Computed values

crystal	symmetry	case	method	surface energy γ [J m⁻²]
Cd2P3I	C2/c	(010) surface, 13.9 Å film	r²SCAN	0.81